* Ba3SrTe4 (Cmmm): r2SCAN+rVV10 effective hole mass along the crystallographic c axis 0.64 m0, b-axis hole mass mh,b 0.65 m0, effective mass of holes in the a direction 0.67 m0